1. a regular Hf-O bond near the interface of HfO2 on GaN(0001), 1.4 Å into the amorphous HfO2 from interface 1, the Ga face, (0001), of GaN against HfO2, total charge 0, reaction: among the atoms of Hf-O + H2, a step that breaks H-H and forms O-H, Hf-H and Hf-H: HSE06 + transition-state theory with a kT/h prefactor (remark: one path at one site in one model; a more direct path may be much lower; not checked against measurements) log10 of the zero-point-corrected forward rate per second (at 125 °C) 2.2, log10 of the zero-point-corrected forward rate per second (at 400 °C) 6.8, log10 of the zero-point-corrected reverse rate per second (at 125 °C) 0.9, log10 of the zero-point-corrected reverse rate per second (at 400 °C) 6.1
2. silicon dangling bond back-bonded to three oxygen atoms near the interface of SiO2 with Si0.75Ge0.25(110) coherently strained to Si, 4.3 Å into the amorphous SiO2 from interface 2, total charge 0, reaction: Si• + HCl → Si-Cl + H: LC-ωPBE + transition-state theory with a kT/h prefactor (remark: one path at one site in one model; an end point may not be fully relaxed; a higher saddle may be missing; not checked against measurements) log10 of the zero-point-corrected forward rate per second (at 125 °C) -2.2, log10 of the zero-point-corrected forward rate per second (at 400 °C) 4.2, log10 of the zero-point-corrected reverse rate per second (at 125 °C) -15.9, log10 of the zero-point-corrected reverse rate per second (at 400 °C) -3.9
3. an N dangling bond (backed by two Si and one Ga) near the interface of Si3N4 on the polar faces of Al0.25Ga0.75N, 1.5 Å into the amorphous Si3N4 from interface 1, the metal face, (0001), of Al0.25Ga0.75N against Si3N4, total charge 0, reaction: N-H → bare N + H on a nearby anion: RPBE + transition-state theory with a kT/h prefactor (remark: one path at one site in one model; not checked against measurements) log10 of the zero-point-corrected forward rate per second (at 125 °C) 10.9, log10 of the zero-point-corrected forward rate per second (at 400 °C) 12.0
4. Si_2O≡Si dangling bond near the Si(001)/Al2O3 interface, 0.6 Å into the Si from interface 1, the upper (001) face of Si against Al2O3, total charge 0, reaction: Si-H + NH3 → Si-NH2 + H2: HSE06 + transition-state theory with a kT/h prefactor (remark: one path at one site in one model; the bonds that change differ from those named; not checked against measurements) log10 of the zero-point-corrected forward rate per second (at 125 °C) 0.5, log10 of the zero-point-corrected forward rate per second (at 400 °C) 5.8
5. near-interface Ge dangling bond with three Ge back-bonds at GeO2/Ge(001), 1.5 Å into the Ge from interface 2, total charge 0, reaction: Ge-H → H in one of that atom's back bonds: HSE06 + transition-state theory with a kT/h prefactor (remark: one path at one site in one model; not checked against measurements) log10 of the zero-point-corrected forward rate per second (at 125 °C) -5.4, log10 of the zero-point-corrected forward rate per second (at 400 °C) 2.3, log10 of the zero-point-corrected reverse rate per second (at 125 °C) 8.8, log10 of the zero-point-corrected reverse rate per second (at 400 °C) 10.7
6. a regular Si-N bond near the interface of nitrided SiO2 on Si(001), 1.5 Å into the amorphous SiO2 from interface 1, total charge 0, reaction: Si-N + HCl → Si-Cl + H-N: r²SCAN+rVV10 + transition-state theory with a kT/h prefactor (remark: one path at one site in one model; may include a change elsewhere in the stack; not checked against measurements) log10 of the zero-point-corrected forward rate per second (at 125 °C) -21.8, log10 of the zero-point-corrected forward rate per second (at 400 °C) -7.4, log10 of the zero-point-corrected reverse rate per second (at 125 °C) -14.0, log10 of the zero-point-corrected reverse rate per second (at 400 °C) -2.8
7. Si• with Ge, O and Si back bonds near the interface of HfO2/SiO2 on Si0.5Ge0.5(001) coherently strained to Si, 0.7 Å into the Si0.5Ge0.5 from interface 1, the upper (001) face of Si0.5Ge0.5 against SiO2, total charge 0, reaction: among the atoms of Si• + H2S, a step that breaks Ge-Si, Hf-S and S-H and forms Si-H and Si-S: r²SCAN + transition-state theory with a kT/h prefactor (remark: one path at one site in one model; a more direct path may be much lower; not checked against measurements) log10 of the zero-point-corrected forward rate per second (at 125 °C) -9.8, log10 of the zero-point-corrected forward rate per second (at 400 °C) -0.3, log10 of the zero-point-corrected reverse rate per second (at 125 °C) -9.4, log10 of the zero-point-corrected reverse rate per second (at 400 °C) -0.1
8. a regular Zr-O bond near the interface of monoclinic ZrO2(001) on amorphous SiO2, 0.3 Å into the monoclinic ZrO2 from interface 1, total charge 0, reaction: Zr-O + H2 → Zr-H + H-O: HSE06 + transition-state theory with a kT/h prefactor (remark: one path at one site in one model; not checked against measurements) log10 of the zero-point-corrected forward rate per second (at 125 °C) -8.2, log10 of the zero-point-corrected forward rate per second (at 400 °C) 0.7, log10 of the zero-point-corrected reverse rate per second (at 125 °C) 7.1, log10 of the zero-point-corrected reverse rate per second (at 400 °C) 9.7
9. SiO2 on Si0.5Ge0.5(001) strained to Si, Si dangling bond (backed by two Si and one Ge, a centre of the Pb family) near the interface, 0.9 Å into the Si0.5Ge0.5 from interface 1, total charge 0, reaction: Si-H → bare Si + H in a nearby bond: RPBE + transition-state theory with a kT/h prefactor (remark: one path at one site in one model; more than one step, with one saddle converged; the same calculation in HSE06 missed its lab check) log10 of the zero-point-corrected forward rate per second (at 125 °C) -15.5, log10 of the zero-point-corrected forward rate per second (at 400 °C) -3.7
10. Ge2O≡Si• center near the interface of HfO2/SiO2 with Si0.75Ge0.25(001) coherently strained to Si, 0.4 Å into the Si0.75Ge0.25 from interface 4, the lower (001) face of Si0.75Ge0.25 against SiO2, total charge 0, reaction: Si-H + H2S → Si-SH + H2: HSE06 + transition-state theory with a kT/h prefactor (remark: one path at one site in one model; more than one step, with one saddle converged; not checked against measurements) log10 of the zero-point-corrected forward rate per second (at 125 °C) -6.1, log10 of the zero-point-corrected forward rate per second (at 400 °C) 1.9
11. a regular O atom near the interface of Al2O3 on cation-terminated In0.5Ga0.5As(001), 1.2 Å into the amorphous Al2O3 from interface 1, the upper cation-terminated (001) face of In0.5Ga0.5As against Al2O3, total charge +1, reaction: H in a bond of the channel → H on the interface's O: HISS + transition-state theory with a kT/h prefactor (remark: one path at one site in one model; the bonds that change differ from those named; not checked against measurements) log10 of the zero-point-corrected forward rate per second (at 125 °C) -4.6, log10 of the zero-point-corrected forward rate per second (at 400 °C) 2.8, log10 of the zero-point-corrected reverse rate per second (at 125 °C) -8.4, log10 of the zero-point-corrected reverse rate per second (at 400 °C) 0.5
12. regular near-interface Hf-O bond for (100)-oriented orthorhombic HfO2 on amorphous SiO2, 0.6 Å into the orthorhombic HfO2 from interface 1, total charge 0, reaction: Hf-O + HF → Hf-F + H-O: r²SCAN+rVV10 + transition-state theory with a kT/h prefactor (remark: one path at one site in one model; not checked against measurements) log10 of the zero-point-corrected forward rate per second (at 125 °C) 7.2, log10 of the zero-point-corrected forward rate per second (at 400 °C) 9.8, log10 of the zero-point-corrected reverse rate per second (at 125 °C) 6.9, log10 of the zero-point-corrected reverse rate per second (at 400 °C) 9.6
13. silicon dangling bond with C_2O back-bonds near the interface of a SiO2 layer on 3C-SiC(001), 0.8 Å into the 3C-SiC from interface 1, total charge +1, reaction: Si-H + H in a bond of the channel → bare Si + H2: HSE06 + transition-state theory with a kT/h prefactor (remark: one path at one site in one model; the bonds that change differ from those named; an end point may not be fully relaxed; more than one step, with one saddle converged; this method missed its lab check) log10 of the zero-point-corrected forward rate per second (at 125 °C) -4.3, log10 of the zero-point-corrected forward rate per second (at 400 °C) 2.9, log10 of the zero-point-corrected reverse rate per second (at 125 °C) -4.2, log10 of the zero-point-corrected reverse rate per second (at 400 °C) 3.0